Simulation summary

1. LiSrP [P63/mmc]: r²SCAN G 40 GPa, Young's modulus 93 GPa
2. Zr₅AlSn₃ [#193]: r²SCAN G 73 GPa, Young's modulus 181 GPa
3. ordered Hg₀.₅Cd₀.₅O [#12]: r2SCAN+rVV10 G 23 GPa, Young's modulus 62 GPa
4. VFeCoGa [#216]: r²SCAN G 110 GPa, Young's modulus 276 GPa
5. CoGeAs [P21/c]: r²SCAN G 75 GPa, Young's modulus 189 GPa
6. Rh₂As [#225]: r²SCAN G 80 GPa, Young's modulus 213 GPa
7. NaAlO2 [Fd-3m]: r²SCAN G 25 GPa, Young's modulus 70 GPa
8. NaSb [#14]: r²SCAN G 11 GPa, Young's modulus 28 GPa
9. BiTe [#164]: r2SCAN+rVV10 G 19 GPa, Young's modulus 48 GPa
10. MgZn2-type Mo₂Ni₃Si: r²SCAN G 141 GPa, Young's modulus 359 GPa
11. Hg₂CdSe₂S [#36]: r2SCAN+rVV10 G 13 GPa, Young's modulus 37 GPa
12. HfPd₇As₂ [#139]: r2SCAN+rVV10 G 45 GPa, Young's modulus 123 GPa
13. YZr3N4 [Cmmm]: r²SCAN G 160 GPa, Young's modulus 392 GPa
14. Li₂SbSe₃ [#2]: r²SCAN G 8 GPa, Young's modulus 21 GPa
15. Ca₂Pt₂Ge [#43]: r²SCAN G 35 GPa, Young's modulus 92 GPa
16. Er₂CoRu₃Ge₄ [#115]: r²SCAN G 66 GPa, Young's modulus 172 GPa